Computed values

optB86b-vdW on r2SCAN geometries run on titanium disilicide (TiSi₂) (Cmcm), lanthanum substitutional on titanium (La_Ti) (remark: not checked against measurements) finished: dissolution energy of La with elemental bulk La and Ti as reference states = 3.05 eV
PBEsol on r2SCAN geometries run on molybdenum hemicarbide (Mo₂C) (Pbcn), manganese at an interstitial site (Mnᵢ) (remark: not checked against measurements) finished: E_sol(Mn) vs. bulk Mn = 3.78 eV
r2SCAN on r2SCAN+rVV10 geometries run on amorphous As2Se3, one NO molecule, at one cell's lowest site, centred 2.76 Å from the nearest atom of the undisturbed glass, closest contact N to Se 2.90 Å (remark: not checked against measurements; a learned potential made the glass; the search can miss sites where the gas takes an electron or reacts) finished: solution energy E_sol (gas-phase reference, negative = bound) = -0.10 eV
PBEsol on r2SCAN geometries run on Ni2Al3 (P-3m1), Cd on Al's site, the lowest of the inequivalent sites (remark: not checked against measurements) finished: dissolution energy of Cd with elemental bulk Cd and Al as reference states = 1.37 eV
optB86b-vdW on r2SCAN geometries run on Al₃Ru₂ (I4/mmm), zinc substitutional on ruthenium (Zn_Ru) (remark: not checked against measurements) finished: dissolution energy of Zn with elemental bulk Zn and Ru as reference states = 1.56 eV
RPBE on r2SCAN geometries run on titanium trialuminide (TiAl₃) (I4/mmm), cadmium substitutional on aluminum (Cd_Al), lowest-energy inequivalent site (remark: not checked against measurements) finished: dissolution energy of Cd with elemental bulk Cd and Al as reference states = 1.16 eV
PBEsol on rescaled r2SCAN geometries run on wolfram (W) (Pm3̄n), phosphorus at an interstitial site (Pᵢ), minimum-energy position, CN = 5 (P–W), via dissociation of PH₃ into dissolved P and free H₂ (remark: not checked against measurements) finished: E_sol (no ZPE) = 3.62 eV, solution energy including r2SCAN zero-point energy = 3.47 eV
optB86b-vdW on r2SCAN geometries run on trimolybdenum silicide (Mo₃Si) (Pm3̄n), beryllium substitutional on silicon (Be_Si), element-rich limits at μi = μi(pure element) or where a vacancy formation energy reaches zero, other compounds neglected (remark: not checked against measurements) finished: Be impurity formation energy in the Mo-rich limit, referenced to bulk Be = -0.34 eV, Be impurity formation energy in the Si-rich limit, referenced to bulk Be = 0.88 eV
optB86b-vdW on r2SCAN geometries run on Ti₂CN (I4₁/amd), bismuth substitutional on carbon (Bi_C), ordered phase of the alloy (remark: not checked against measurements) finished: defect formation energy of dissolved Bi, carbon chemical potential from diamond, Bi from its bulk = 9.99 eV
RPBE on r2SCAN geometries run on tungsten mononitride (WN) (Pm3̄m), yttrium substitutional on tungsten (Y_W), element-rich limits at μi = μi(pure element) or where a vacancy formation energy reaches zero, other compounds neglected (remark: not checked against measurements) finished: Y impurity formation energy in the W-rich limit, referenced to bulk Y = 1.10 eV, Y impurity formation energy in the N-rich limit, referenced to bulk Y = 0.63 eV
HSE06 on r2SCAN geometries run on Ag_i in amorphous HfO₂, charge state +2, EF at midgap, averaged over the lowest-energy site of each cell (remark: not checked against measurements; a learned potential made the glass; charge or spin leaves the guest in some cells; the glass settled further in some cells) finished: E_sol vs. isolated Ag atom = 0.86 eV
PBEsol on rescaled r2SCAN geometries run on pentatitanium trisilicide (Ti₅Si₃) (P6₃/mcm), He bound to the Ti vacancy, of the inequivalent Ti sites the lowest, He surrounded by 8 Ti and 6 Si, vacancy formation counted, gas-phase He as reference, pure titanium as reference for the removed Ti (remark: not checked against measurements) finished: E_sol (no ZPE) = 4.29 eV, solution energy including r2SCAN zero-point energy = 4.37 eV
PBEsol on r2SCAN geometries run on NbSi2 (P6222), Mn on Si's site (remark: not checked against measurements) finished: dissolution energy of Mn with elemental bulk Mn and Si as reference states = 1.77 eV
HSE06 on r2SCAN geometries run on an extra Zr atom in hydrogenated amorphous silicon carbonitride (SiCN:H) with 39% H, charge 0, mean over cells' lowest sites (remark: not checked against measurements; the glass is a bond-switching model) finished: E_sol vs. isolated Zr atom = -5.43 eV
optB86b-vdW on r2SCAN geometries run on tungsten silicide (WSi₂) (I4/mmm), potassium substitutional on silicon (K_Si), element-rich limits at μi = μi(pure element) or where a vacancy formation energy reaches zero, other compounds neglected (remark: not checked against measurements; may not be converged with the cell's size) finished: K impurity formation energy in the W-rich limit, referenced to bulk K = 5.99 eV, K impurity formation energy in the Si-rich limit, referenced to bulk K = 6.45 eV
RPBE on r2SCAN geometries run on divanadium nitride (V₂N) (P3̄1m), yttrium substitutional on vanadium (Y_V), element-rich limits at μi = μi(pure element) or where a vacancy formation energy reaches zero, other compounds neglected (remark: not checked against measurements) finished: Y impurity formation energy in the V-rich limit, referenced to bulk Y = 2.15 eV, Y impurity formation energy in the N-rich limit, referenced to bulk Y = 0.87 eV
r²SCAN run on Ta_i in amorphous Ru₈₀P₂₀, initial guess: largest voids, structure relaxed, mean across sites (remark: not checked against measurements; a learned potential made the glass) finished: E_sol vs. bulk Ta = -0.30 eV
r²SCAN run on niobium(III) nitride (NbN) (P6̄m2), iron substitutional on nitrogen (Fe_N), element-rich limits at μi = μi(pure element) or where a vacancy formation energy reaches zero, other compounds neglected (remark: not checked against measurements) finished: Fe impurity formation energy in the Nb-rich limit, referenced to bulk Fe = 6.30 eV, Fe impurity formation energy in the N-rich limit, referenced to bulk Fe = 8.96 eV
DD-PBE0 on r2SCAN geometries run on Hf dissolved interstitially in amorphous silicon nitride SiN:H with 20% H, charge state q = 0, lowest-energy site per supercell, averaged over supercells (remark: not checked against measurements; the glass is a bond-switching model; the glass settled further in some cells) finished: E_sol vs. isolated Hf atom = -6.80 eV
PBEsol on rescaled r2SCAN geometries run on ZrSi2 (Cmcm), B trapped at a vacancy of Zr, B next to 3 Si and 1 Zr, host Si displaced off the lattice sites, including the vacancy's formation, B taken from B2H6 with release of H2, removed Zr referred to the pure element (remark: not checked against measurements) finished: E_sol (no ZPE) = 4.55 eV, solution energy including r2SCAN zero-point energy = 4.21 eV
r2SCAN on r2SCAN+rVV10 geometries run on CaMgSi₂O₆ (amorphous), one H2 molecule, lowest-energy solute site in one amorphous cell, centred 2.56 Å from the nearest atom of the solute-free host, minimum solute–host separation r(H–O) = 2.37 Å (remark: not checked against measurements; a learned potential made the glass) finished: solution energy E_sol (gas-phase reference, negative = bound) = 0.07 eV
r2SCAN+rVV10 run on amorphous Zr2Al2O7, one N2 molecule, at one cell's lowest site, centred 1.86 Å from the nearest atom of the undisturbed glass, closest contact N to O 2.28 Å (remark: not checked against measurements; a learned potential made the glass; for the intact gas, which may also react with the glass) finished: solution energy E_sol (gas-phase reference, negative = bound) = 2.57 eV, E_sol(with ZPE) − E_sol(without ZPE) = 0.07 eV
PBEsol on r2SCAN geometries run on titanium (Ti) (P6₃/mmc), ruthenium at an interstitial site (Ruᵢ) (remark: not checked against measurements) finished: E_sol(Ru) vs. bulk Ru = 0.90 eV
optB86b-vdW on r2SCAN geometries run on gold dialuminide (AuAl₂) (Fm3̄m), copper substitutional on gold (Cu_Au) (remark: not checked against measurements) finished: dissolution energy of Cu with elemental bulk Cu and Au as reference states = 0.82 eV